- MoPdV₂ (space group P4/nmm, No. 129): PET-MAD-S 1.6 (machine-learned potential) mean atomic volume 14.4 Å³ per atom